Calculated properties

S2O6I2F2 [P2_12_12_1] | HSE06 | calculated minimum direct band gap 3.19 eV | calculated SOC-corrected band gap 2.98 eV | calculated Eg^dir (with SOC) 3.02 eV
KTiVCl6 [C2/c] | r²SCAN+U+rVV10 | calculated minimum direct band gap 1.31 eV